| Compound | Symmetry | System | Method | Remark | Result |
|---|---|---|---|---|---|
| otherwise H-covered Si(001)-2×1 | - | band of the bend of GeH bonded to Ge and two Si (4 modes per cell) at the reacting site after the step Cl* + H* → HCl(g) (with one atom from each of two neighbouring top atoms that aren't dimerised (GeH-Cl and GeH-H); each site atom also has an outer H), 2.4 nm² cell | r²SCAN+rVV10 | not checked against measurements; the product may have lower forms | infrared intensity per cell for polarization perpendicular to the surface 0.2 km/mol |
| bare, unpassivated (-111) surface of the monoclinic polymorph of ZrO₂ | - | C atom (bonded to 3 H and N; C-N 1.45 Å; one of 7 alike) of intact adsorbed Zr(NMe2)4, surface coverage 0.75 nm⁻² | PBEsol ΔSCF on r²SCAN+rVV10 geometries | its lab check passed, but had no case like this; at best metastable, as a reacted form is lower | C 1s binding energy (referenced to the vacuum level of the adsorbate-free surface, calibrated to one measured line) 290.49 eV |
| In₂O₃:I (Ia-3, 4.17% of O sites, [I] = 1.9×10²¹ cm⁻³) | - | without spin-orbit coupling, periodic arrangement of neutral dopant atoms, undoped bulk r2SCAN cell dimensions | LAK on r²SCAN geometries | the same calculation in HSE06 missed its lab check | E_F relative to the VB edge 3.698 eV; doping-induced increase in optical bandgap 1.808 eV; conduction-electron optical mass m_opt 0.476 m_0; intraband plasma frequency 2.35 eV |
| antipolar orthorhombic (Pbca) ZrO2 with Ga on 6.25% of the cation sites and compensating vacancies on 1.56% of the O sites | - | clamped to the polar phase's (111) plane at +2% biaxial strain, in its own lowest orientation, one quasi-random Zr30Ga2O63 cell | r²SCAN+rVV10 | - | ECN of Ga 4.7; mean bond distance of Ga to its bonded neighbours 1.966 Å; ECN of Zr 6.7; mean bond distance of Zr to its bonded neighbours 2.156 Å; ECN of O 3.3; mean bond distance of O to its bonded neighbours 2.142 Å |
| zinc-blende AlP | F-43m, No. 216 | Ar interstitial (Arᵢ) | r²SCAN with HSE06 band edges | a lower state may be missing | sole stable charge state 0.00 e |
| CCHCHCHC* → CCHCHCC* + H* on Al/Ru-terminated RuAl(110) | - | - | harmonic transition-state theory on RPBE//rev-vdW-DF2 | - | log10(k_1/s⁻¹), forward step, T = 200 °C -1.1; log10(k_1/s⁻¹), forward step, T = 300 °C 1.4; log10(k_1/s⁻¹), forward step, T = 400 °C 3.2; log10 of the site-normalized backward rate constant in s⁻¹ at unit coverages, 300 °C 5.2 |
| hydroxylated bixbyite Y2O3(111), with 3.1 bridging OH per nm² | - | etch step *Y + *OH + HF(g) + HF(g) → *Y-F + HF(g) + H2O(g) (HF turning OH into H2O, with a second HF as the proton's relay), simulation cell with a 1.94 nm² cross-section parallel to the surface | ωB97M-V//r²SCAN+rVV10 | not checked against measurements | reaction energy from the separated reactants to the separated products -0.60 eV |
| a-SnO₂ | - | one N2 molecule, at one cell's bottleneck, in a ring of 6 Sn and 6 O atoms, centred 1.28 Å from the nearest atom of the undisturbed glass, closest contact N to O 2.17 Å, at the transition state | r²SCAN+rVV10 | a learned potential made the glass; bonds of the glass change; for the intact gas, which may also react with the glass; a lower path may be missing | net charge of the molecule from Bader analysis -0.15 e; molecular bond length 1.121 Å; maximum host-atom displacement 1.34 Å; distortion energy of the glass matrix 2.95 eV |
| neutral complex [Cu(C₄H₅NO₄)(H₂O)₂] in water | - | square pyramidal, doublet, ligand bound by 1 amine N and 2 carboxyl O; ligand, in any protonation state: L-aspartate | B3LYP-D4/C-PCM with no outer waters | - | max. harmonic vib. freq. 3816 cm^-1 |
| tetragonal SrTiO₃ | - | Co at the Ti position (Co_Ti), charge 0, spin 1/2, about C1 symmetry, nucleus: O with 1 Co at 1.82 Å, 1 Ti at 2.16 Å and 4 Sr at 2.67 to 2.74 Å, 1.82 Å from the atom with the most spin | HSE06 | some of the distortion may be the host's own | integrated p spin density inside the atomic PAW sphere 0.027 electrons |
| the gas-phase dissociative electron attachment e⁻ + ScCp2(SiH3) → ScCp(SiH3)⁻ + Cp | - | - | r²SCAN-D4//ωB97X-D3(BJ) | not checked against measurements; a ground state's spin is unsure | 0 K thermochemical threshold energy 3.51 eV |
| amorphous In₂O₃ | - | H atom (neighbours In at 2.11 Å (which has 6 O), In at 2.20 Å (5 O), In at 2.40 Å (5 O); nearest O at 2.44 and 2.61 Å) at interstitial H (charge -1; as H on metal; nearest metals In at 2.1 Å, In at 2.2 Å, In at 2.4 Å, In at 2.5 Å and In at 3.2 Å) | HSE06 on r²SCAN geometries | such values missed their lab check, which had only other elements; a learned potential made the glass; usually not the lowest form at this charge; includes a lasting rearrangement of the glass | ²H C_Q -0.020 MHz; asymmetry η_Q of the quadrupole coupling tensor 0.20 |
| the reactant complex of the gas-phase ligand exchange W(CH3)F5 + Al(CH3)3 → W(CH3)2F4 + Al(CH3)2F | - | singlet | PBE0-D3(BJ)//ωB97X-D3(BJ) | not checked against measurements | relative enthalpy ΔH at 298 K (isolated reactants taken as zero) -27.1 kJ/mol |
| the product complex of the gas-phase abstraction Cu(P(CH3)3)(acac) + O → Cu(P(CH2)(CH3)2)(acac) + OH | - | triplet; acac: acetylacetonate | r²SCAN-D4//ωB97X-D3(BJ) | not checked against measurements | relative enthalpy ΔH at 298 K (isolated reactants taken as zero) -236.8 kJ/mol |
| S diffusion into the Si-terminated Mo₃Si(110) surface | - | 1.5 S/nm², most stable site at depth ≤ 2.15 Å → most stable site at 2.15–4.3 Å depth | RPBE on rescaled rev-vdW-DF2 geometries | not checked against measurements; a host atom moved far off its site; metastable, as a structure with a displaced host atom lies lower | overall energy barrier without zero-point correction 2.51 eV |
| outward migration of atomic oxygen at the silicon-terminated (021) surface of ZrSi₂ | - | axes c < a < b, 4.9×10¹⁴ O atoms/cm² adlayer (3 per cell), weakest-bound atom, others on the surface, most stable site 2.58–5.16 Å deep → most stable site ≤ 2.58 Å deep | RPBE + harmonic transition-state theory on rescaled rev-vdW-DF2 geometries and vibrations | not checked against measurements | log₁₀(k/s⁻¹) at 200 °C 7.7; log₁₀(k/s⁻¹) at 300 °C 8.6; log₁₀(k/s⁻¹) at 400 °C 9.2 |